DFT results

HSE06 (relaxed in HSE06) gives a peroxide defect (q = +2) formed by hole self-trapping in amorphous In-Zn oxide with In:Zn = 5:1 (in a few-Å radius around an O site at the VB edge, original nearest neighbors Zn 1.90 Å, In 2.09 Å, In 2.22 Å) (remark: a learned potential made the glass; not checked against measurements, and a related check on crystals missed; one site in one model) a correlation energy U including structural relaxation of -0.83 eV.
rev-vdW-DF2 gives Mg in place of one Si atom 0.6 Å below the Ni-terminated δ-Ni2Si(100) surface (axes b < a < c) a perpendicular height of magnesium measured from the outermost atoms of the clean surface of -0.14 Å, a shift of Mg from its lattice site of 0.54 Å, a d_min(Mg–Ni) of 2.48 Å, a Bader effective charge of Mg of 1.39 e and a maximum host-atom displacement of 0.34 Å.
transition-state theory on r2SCAN+rVV10 gives the reaction [C2H3O2]* + Mo(cht)(CO)3 → [C2H3O2]Mo(cht)(CO)2* + CO (Mo(cht)(CO)3 = tricarbonyl(cycloheptatriene)molybdenum) at a full inhibitor layer of acetic acid (bound by AcOH + NH2* → C2H3O2* + NH3; 4.3 per nm²), less one molecule per cell, on amorphous Si3N4 with 4.3 NH2 and 4.3 NH per 100 Å² of surface (1.16 nm² supercell, gas pressure 10 Pa) (remark: not checked against measurements; an unconfirmed saddle; its edge-sharing tetrahedra may be unusually reactive; one patch of a glass that a learned potential made; the slab has a lower form; with estimated vibrations) an Arrhenius E_a of the reaction from the adsorbed state at 250 °C of 1.56 eV, a log10 of the pre-exponential factor for the reaction from the adsorbed state in s⁻¹ at 250 °C of 12.7, a log10 of the rate constant from the adsorbed state in s⁻¹ at 250 °C of -2.3, a lg(k_rev/s⁻¹), T = 250 °C of 6.1 and a log10 of the probability of reaction per gas-surface collision at 250 °C of -13.2.
PBEsol gives the asymmetric 50.1° grain boundary (2 -3 0)/(-2 8 -7) (Σ39) in CsCl-type RuAl (remark: not checked against measurements) a grain boundary energy of 1.75 J/m².
r2SCAN + T-matrix gives an interstitial fluorine atom (F_i) in 3C-GaP (charge state -1) (remark: not checked against measurements; the defect's scattering is probably a little low; a weak resonance can come from the cell's size) a ν_res for phonon scattering of 2.2 THz.
optB88-vdW//rev-vdW-DF2 gives the reaction CoCp(CO)2* → Co(cyclo[CCHCHCHCH])(CO)2* + H* on Co/Si-terminated CoSi(100) (remark: the same calculation in rev-vdW-DF2 missed its lab check) an activation energy from the adsorbed reactant of 0.24 eV and a transition-state energy relative to the gas-phase reactant of -2.03 eV.
ωB97X-D3(BJ) predicts that gaseous RhCp(CO)(OH2)⁻ (doublet, in loosely held pieces, anion of: aqua(carbonyl)(cyclopentadienyl)rhodium) has a closest Rh-C distance of 1.804 Å.
DD-r2SCAN predicts that F on C's site next to a vacancy of Si in 4H-SiC (P63mc) (on the hexagonal site of C and the quasi-cubic site of Si, net spin 1 μB at charge 0 and 0 μB at charge -1) has a (0/-) thermodynamic transition level above the valence band edge of 2.22 eV and a (0/-) thermodynamic transition level below the conduction band edge of 1.29 eV.
scalar-relativistic PBE0 gives an isolated pair of neutral Na and Ni atoms (lowest electronic state found, head-on collision, by centre-of-mass energy) (remark: not checked against measurements) a minimum interatomic separation R_min in a collision at 1000 eV of 0.421 Å and a minimum interatomic separation R_min in a collision at 3000 eV of 0.2775 Å.
optB88-vdW//rev-vdW-DF2 predicts that decomposition of adsorbed CH3CCHCCH3 to adsorbed CH3CCH and adsorbed CH3C on Al/Ni-terminated NiAl(110) (remark: the same calculation in rev-vdW-DF2 missed its lab check) has an activation energy from the adsorbed reactant of 0.88 eV.
ωB97M-V/C-PCM//B3LYP-D4 gives B–O bond cleavage in B(OH)F-OSi(OH)3 (a borosilicate glass cluster model) by H3PO4 in aqueous solution (extra explicit waters: 3, etchant: 1 M, mechanism: associative) (remark: this method missed its lab check) a ΔG(separated reactants → reactant complex) at 25 °C of 28.1 kJ/mol, a ΔG of the first intermediate (adduct) vs. separated reactants at 25 °C of -1.0 kJ/mol, a Gibbs free energy of TS2 (2 H transfers) relative to the separated reactants at 25 °C of 38.6 kJ/mol, a Gibbs energy ΔG of the 2nd intermediate (addition complex) relative to the infinitely separated reactants at 25 °C of 43.4 kJ/mol, a ΔG(TS3, B–O cleavage) vs. separated reactants at 25 °C of 47.8 kJ/mol and a Gibbs energy ΔG of the post-reactive complex relative to the reactants at infinite separation (25 °C) of 25.6 kJ/mol.
harmonic transition-state theory on r2SCAN+rVV10//rev-vdW-DF2 gives the reaction SiF3I* → SiF2I* + F* on Si-terminated CoSi2(111) (remark: the same calculation in rev-vdW-DF2 missed its lab check on barriers; a lower path, on which other bonds change too, may exist) a log10 k_f(200 °C) in s⁻¹ of 0.7, a log10 k_f(300 °C) in s⁻¹ of 2.7, a log10 k_f(400 °C) in s⁻¹ of 4.1, a log10 of the site-normalized backward rate constant in s⁻¹ at unit coverages, 300 °C of -2.9 and a common logarithm of the reaction probability per molecule striking the surface from the gas at 300 °C of -10.7.
r2SCAN on r2SCAN+rVV10 geometries gives a Cl atom (bonded to Ga of the surface) of reacted SiHCl3 (split into Cl2HSi (on O and Zn) and Cl (on Ga)) on clean amorphous InGaZnO4 (at a coverage of 0.86/nm²) (remark: one small patch, and a learned potential made the glass; other products may be lower) an initial-state Bader charge of Cl (no core hole) of -0.58 e, a final-state Bader charge of Cl, including the core-hole charge of 0.12 e and a Bader electrons gained by the adsorbate upon core-hole creation (overestimates the charge transfer) of 0.27.
r2SCAN gives Mg solute at the Σ5(210)[001] STGB in fcc Cu (1 solute atom per 0.86 nm²) (remark: only its sign was checked against measurements) a Rice-Wang change in work of separation per solute atom, solute at its most stable site on either fracture surface (negative if embrittling) of -0.37 eV and a ΔW_sep per unit area with the solute on its preferred fracture surface, at the most stable site of -0.07 J/m².
r2SCAN+rVV10 gives antipolar orthorhombic (Pbca) ZrO2 co-doped with 6.25 cat.% Gd and 6.25 cat.% Nb (zero external stress, random alloy modelled by one Zr28Gd2Nb2O64 SQS) (remark: not checked against measurements) an energy relative to the polar orthorhombic Pca2_1 phase of -13.1 meV per formula unit.
rev-vdW-DF2//r2SCAN+rVV10 predicts that the reaction InCl3(CH3CN)2* + 3 H* (on O) → In vacancy holding 3 H + InCl3(CH3CN)2(g) at a top In atom (originally bonded to 5 O) on bare bixbyite In2O3(111) surface (lateral cell area of 1.78 nm²) (remark: not checked against measurements; a state may be metastable) has a ΔE_des of the etch product of 2.81 eV.
HSE06+rVV10 on r2SCAN+rVV10 geometries predicts that single Ca atom on freestanding pristine monolayer 1T-SnS2 (remark: not checked against measurements) has a penetration barrier through the sheet from the most stable site of 3.19 eV.
ωB97X-D3(BJ) gives gaseous AlH(OMe)2⁺ (doublet, cation of: hydridodimethoxoaluminium) a zero-point energy E_ZP of 2.397 eV.
ωB97M-V//ωB97X-D3(BJ) predicts that the gas-phase dissociative electron attachment e⁻ + V(O)Me2 → V(O)Me⁻ + CH3 (remark: not checked against measurements) has an E_th (thermochemical, 0 K) of 1.27 eV.
a collision-limit estimate on CCSD(T)//PBE0-D3(BJ) predicts that the gas-phase reaction Li(tfac) → Li + tfac (tfac: trifluoroacetylacetonato) (remark: not checked against measurements) has a log10 of the upper limit to the high-pressure-limit rate constant (s⁻¹) at 200 °C of -38.1, a log10 of the upper limit to the high-pressure-limit rate constant (s⁻¹) at 300 °C of -28.4 and a log10 of the upper limit to the high-pressure-limit rate constant (s⁻¹) at 400 °C of -21.7.
PBEsol predicts that gallium-site carbon (CGa) in zincblende GaSb (F-43m) (charge state +1) (remark: the host's gap nearly or wholly closes in this functional; sensitive to a small gap between the defect's levels) has an isotropic on-site force constant of C of 8.8 eV/Å².
PBEsol predicts that Mo at the Rh(111)/β-Si3N4(0001) coincidence interface (one impurity atom per 1.56 nm², near-coincidence match of 25:3 surface cells, in-plane rotation 30°, misfit accommodated by straining Si3N4 2% and 2%) (remark: the same calculation in r2SCAN missed its lab check; an idealized interface, with no sites tried inside the Si3N4) has a ΔW_sep per solute atom (Rice-Wang), solute on the Rh fracture surface, negative for embrittlement of -0.12 eV.
PBEsol on HSE06 geometries gives a vacancy of N next to interstitial H in h-BN (P63/mmc) (at the measured lattice, charge -1, spin 1/2, about Cs symmetry, nucleus: B with 3 N at 1.44 to 1.47 Å, 2.67 Å from the atom with the most spin, mean of 2 alike) a ¹¹B isotropic HFCC of 1.61 MHz, a ¹¹B anisotropic hyperfine constant b (A∥ = a + 2b) of 1.06 MHz, a C_Q(¹¹B) of 3.29 MHz and a Voronoi spin population of the atom of 0.017 electrons.
harmonic transition-state theory on optB88-vdW//rev-vdW-DF2 gives CH2NH* → CH2* + NH* on Ru(0001) (remark: the same calculation in rev-vdW-DF2 missed its lab check on barriers) a log10 k_f(200 °C) in s⁻¹ of 2.2, a log10 k_f(300 °C) in s⁻¹ of 4.2, a log10 k_f(400 °C) in s⁻¹ of 5.6, a log10 of the site-normalized backward rate constant in s⁻¹ at unit coverages, 300 °C of -3.8 and a common logarithm of the reaction probability per molecule striking the surface from the gas at 300 °C of 0.0.
r2SCAN+rVV10 gives the etch step (*Ge)3GeH + HBr(g) → (*Ge)2GeHBr + *GeH (HBr breaking the Ge-Ge back bond) on Ge(111), with one H on each top Ge atom (1.25 nm² cell) a d(Ge–Br) of the new bond in the product of 2.35 Å and a d(Ge–H) of the new bond in the product of 1.53 Å.
CCSD(T)//ωB97X-D3(BJ) gives the gas-phase dissociative electron attachment e⁻ + InMe2(NCO) → InMe2⁻ + NCO (remark: not checked against measurements) an E_th (thermochemical, 0 K) of 2.92 eV.
r2SCAN with HSE06 band edges gives oxygen-site sulfur (SO) in m-HfO2 (Wyckoff position 4e, coordinated by 3 Hf and 1 O at 2.19 Å on average, chemical potentials chosen to minimize the formation energy, μ_S = 0 eV and μ_O = -2.99 eV referenced to the elements) (remark: an unsure finite-size correction; not checked against measurements) a formation energy at the VBM for charge state +6 of -6.08 eV, a formation energy at the VBM for charge state +5 of -4.83 eV and a formation energy at the VBM for charge state +4 of -4.42 eV.
r2SCAN gives Tl solute at the Σ5(310)[001] STGB in fcc Au (substitutional at an Au site 1.3 Å from the GB plane, one solute per 0.54 nm²) (remark: this method missed its lab check) a segregation energy relative to a substitutional site in bulk Au (negative = favorable segregation) of -0.52 eV.
r2SCAN predicts that the carbon-carbon pair (CAl–CAl) in alpha-Al2O3 (defect charge +2, local symmetry Ci) has a mean C–O bond length over 2 bonds for the other of the two C atoms in the defect of 1.289 Å, an average distance between one of the two defect C atoms and 2 neighboring O atoms of 1.289 Å and a net μ_spin of 0 μ_B.
B3LYP-D4/C-PCM gives the first intermediate species in the splitting of the In–O linkage of In(OH)2(H2O)–OIn(OH)2(H2O) (a molecular cluster model of In2O3) by H2SO4 attack in water (3 further explicit waters, etchant at 1 mol/L, its parts already together, a path on which the metal first binds the new group; at this point: with the bond whole and a new group other than water on the metal) an In(central)–O(leaving) bond length of 2.172 Å.
HSE06 on r2SCAN geometries gives a Ga atom (bonded to 4 O; 3.49 Å from the defect) at an O vacancy (charge +2; the missing O was bonded to 1 Ga and 2 Zn; nearest metals Ga at 2.3 Å, Zn at 2.9 Å, Ga at 2.9 Å, Zn at 2.9 Å and Ga at 3.3 Å) in a-Ga-Zn-O (cation ratio Ga:Zn = 5:1) (remark: such values missed their lab check; a learned potential made the glass) a C_Q (e²qQ/h) of ⁷¹Ga of 13.6 MHz.
HSE06 predicts that the N-for-O substitution in amorphous In-Ga oxide with 1 In to every 1 Ga (oxygen position formerly bound to one gallium (1.81 Å) and two indium atoms (2.05, 2.21 Å)) (remark: a learned potential made the glass; not checked against measurements, and a related check on crystals missed; one site in one model) has a (+/-) thermodynamic transition level above the valence band edge of 1.81 eV.